With DFT-PBE, we obtain for hexagonal FePtSb (space group #189) (remark: doubtful) a DOS within ~0.2 eV of EF of 1.206 states/eV per atom.
Calculations on tetragonal Re2Al (space group #139) (lattice parameters set to Au2Al values) with DFT (LDA) yield a DOS within ~0.2 eV of EF of 0.609 states/eV per atom and a ⟨vF⟩ of 4.767 10⁵ m/s.
Calculations on monoclinic Ti2PdNiSi4 (space group #6) with DFT (r2SCAN) yield a DOS within ~0.2 eV of EF of 0.391 states/eV per atom.
Calculations on orthorhombic YbSi (space group #63) ((100) biaxial strain, ε∥ = +3%, ε⊥ = 0) with DFT (r2SCAN) yield a DOS within ~0.2 eV of EF of 0.316 states/eV per atom, a ⟨vF⟩ of 4.294 10⁵ m/s, a strain energy Es of 18.22 meV/atom and an average of the two in-plane principal stresses (tension taken as positive) of 3.945 GPa.